Calculated properties

When a Zn atom (bonded to 5 O at 2.03 to 2.12 Å) in amorphous In-Zn-O with In:Zn = 1:3 (defect-free, quenched sample 5) is calculated with LAK on r²SCAN geometries (remark: such values missed their lab check; a learned potential made the glass), the quadrupole coupling C_Q of ⁶⁷Zn is 19.5 MHz.

We ran DFT-PBEsol on the band of the rock of CH3 bonded to C (the 2nd highest in wavenumber of 3 such; one mode per cell) at the reacting site after the step AlMe2(OiPr) → AlMe(OiPr)* + Me* on uncovered (110) face of molybdenum (1.1 nm² cell) (remark: not checked against measurements; the product may have lower forms) and found that its infrared intensity (per cell, field normal to the surface) is 1.3 km/mol.

We ran PBEsol ΔSCF on r²SCAN+rVV10 geometries on a Cl atom (bonded to Al, and to Hf of the surface) of intact adsorbed AlCl3 on hydroxyl-covered monoclinic HfO₂(001) with a bridging OH density of 7.6 × 10¹⁴ cm⁻² (coverage 0.95 per nm²) (remark: not checked against measurements; at best metastable, as a reacted form is lower) and found that its core-level Cl 2p3/2 binding-energy shift (relative to Cl bonded to Al in gaseous AlCl3) is -2.04 eV.

We ran DFT-r2SCAN on an arsenic vacancy with H added, close to the interface between Al₂O₃ and Ga-terminated GaAs(001) (1.7 Å into the GaAs from interface 1, the upper cation-terminated (001) face of GaAs against Al2O3) (remark: one site in one model; a metastable level in HSE06; the passivant doesn't stay bonded at the defect; includes a wider rearrangement of the stack; its depth differs with its charge; the same calculation in HSE06 missed its lab check) and found that its transition level above valence band of GaAs (+4/+3) is 0.09 eV, its transition level above valence band of GaAs (+2/+1) is 0.20 eV and its transition level above valence band of GaAs (+1/0) is 0.00 eV.

We ran r²SCAN+rVV10 on one In atom on free-standing monolayer h-BN with a single B vacancy, at 4% biaxial tension (remark: not checked against measurements; leaving the opening costs more) and found that its barrier to pass through the sheet from where it lands is 0.26 eV.

When AlI₃ on the Al-terminated (110) surface of γ-TiAl bearing 6.6 I atoms per nm² (1.37 nm² cell) is calculated with rev-vdW-DF2 (remark: the surface itself rearranges; the layer rearranges into a higher form than its reference, and a lower one may exist; an adsorbed state may be short-lived; may include a further rebuilding of the surface), the net Bader charge on the adsorbate is -1.02 e, the work function change on adsorption is 0.08 eV and the highest harmonic wavenumber of the adsorbate is 305 cm-1.

We ran r²SCAN+rVV10 on a slab of Pca2_1 Hf₀.₅Zr₀.₅O₂(111) in contact on both sides with the (111) surface of short-circuited iridium electrodes (6 cation planes thick, ordered alloy, fcc Ir strained to fit the film, abrupt single-domain model, polarization counted from cubic fluorite, polarized from bottom to top, with one O vacancy just under cation plane 6 from the bottom (by its place in the cubic fluorite), on a site that is fourfold in the bulk, one per 45 Å², neutral cell, planes counted from the interface that the polarization points away from) (remark: not checked against measurements) and found that its mean cation Bader charge in cation plane 1 is 2.60 e, its mean cation Bader charge in cation plane 2 is 2.67 e, its mean cation Bader charge in cation plane 3 is 2.67 e, its mean cation Bader charge in cation plane 4 is 2.67 e, its mean cation Bader charge in cation plane 5 is 2.66 e and its mean cation Bader charge in cation plane 6 is 2.47 e.

We ran DFT-PBEsol on W randomly substituted for Al in AlNi [Pm3̄m] (2.8 per 100 lattice sites, or 6% of the Al sites) and found that its root-mean-square displacement of the atoms from their lattice sites is 0.04 Å and its largest principal strain against the perfect crystal at equal volume (in any cell, uncertain by up to 2 points) is 0.3 %.